Simulation summary

Na2Cs3I3Br2 in I4/mmm, #139; r²SCAN+rVV10; electric field gradient V_zz at Na: 0.46 ×10²¹ V/m²; sodium electric field gradient (EFG) asymmetry parameter: 0.00; unsigned quadrupole coupling constant (QCC) of Na: 1.15 MHz; highest Na NQR frequency: 0.575 MHz; electric field gradient V_zz at Br: 0.26 ×10²¹ V/m²; bromine electric field gradient (EFG) asymmetry parameter: 0.00
FePt2Ge in Fmmm, #69; r2SCAN meta-GGA; ΔH_f: -0.28 eV per atom
BaAu2Ga5 in C2/m; r2SCAN meta-GGA; ρλ product along the least favorable axis: 21.7 ×10⁻¹⁶ Ω m²
C18H12O14Y2 in P-1, #2; r²SCAN+rVV10; E(VB) − E(VB−1): 0.28 eV
AuCuHfMg in F-43m, #216; r2SCAN meta-GGA; Hf–Cu nearest-neighbor distance: 2.81 Å; Mg–Au nearest-neighbor distance: 2.81 Å; Mg–Cu nearest-neighbor distance: 2.81 Å
Fe2MgO5 in Cmcm, #63; r²SCAN+U; Fe–O nearest-neighbor distance: 1.81 Å; Mg–O nearest-neighbor distance: 2.01 Å
BiSn3As4 in Cmmm, #65; r²SCAN+rVV10; density of states at the Fermi level: 0.36 per eV per atom
SnIn2CaTe4 in P2/m, #10; r²SCAN+rVV10; elastic stiffness C11: 63.6 GPa; elastic stiffness C12: 33.6 GPa; elastic stiffness C13: 37.0 GPa; elastic stiffness C22: 64.0 GPa; elastic stiffness C23: 34.8 GPa; elastic stiffness C33: 65.6 GPa
Np2AgTl3S6 in C2/m, #12; r²SCAN+rVV10; energy above hull (E_hull): 25 meV/atom; cohesive energy: 4.34 eV per atom; mass density: 7.54 g/cc; formation energy with SOC: -1.082 eV per atom
LaB in Cmcm, #63; r²SCAN+rVV10 (remark: metallic, and in good metals electrons carry most of the heat); Pugh's ductility index (B/G): 2.56; speed of longitudinal sound waves: 3.70 km s⁻¹; v_t: 1.87 km s⁻¹; Debye sound velocity v_D: 2.10 km s⁻¹; T_Debye: 223 K; minimal lattice thermal conductivity (k_min): 0.53 W m-1 K-1
FeCr4V5 in P4/mmm, #123; r2SCAN meta-GGA; volume: 12.7 Å3/atom
AuV2C in R-3m, #166; r2SCAN meta-GGA; elastic shear modulus: 102 GPa; Young's modulus: 262 GPa; Poisson ratio: 0.28; mass density: 10.4 g/cc; bulk modulus of elasticity: 202 GPa; universal anisotropy: 0.33
Ti6AlGe in P-6m2; r2SCAN meta-GGA; ħω_p (intraband, unscreened): 2.45 eV; unscreened plasma energy (minimum over polarisation directions): 2.14 eV; energy of the lowest plasmon mode: 16.89 eV; fraction of incident sunlight absorbed by an opaque specimen: 42 %; VLT (10 nm film): 19 %; spectral extent of optical hyperbolicity: 0.00 eV
K2CeYSe4 in P2/m; HSE06 hybrid DFT; computed E_g^dir: 2.84 eV
V2BC in Cmcm, #63; r2SCAN meta-GGA; volume: 9.1 Å3/atom
BaGeSi in P213; HSE06 hybrid DFT; computed E_g: 0.43 eV